Calculated properties

We ran WC on neutral antisite aluminum on the copper sublattice (Al(Cu)) in orthorhombic Al4CuAu in #66 (36-atom host supercell) and found that its D(E) averaged from about 0.4 eV below to about 0.4 eV above EF is 0.324 states/eV per atom. When substitutional phosphorus on the silicon site (P(Si)) (site 2 of 5) in orthorhombic GeSi5 in #51 (1/40 substitution) is calculated with DFT (PBEsol), the energy of substitution is 0.20 eV. We ran r2SCAN meta-GGA on the (110) surface of cubic diamond (carbon) (H-passivated thin film, t = 3.8 Å) and found that its ionization potential is 3.93 eV. When a neutral nitrogen interstitial (N(i)) in tetragonal Ni6CoMn in #123 (32-atom host supercell) is calculated with DFT (PBEsol) (remark: doubtful), the largest atomic spin magnetic moment is 2.671 Bohr magnetons.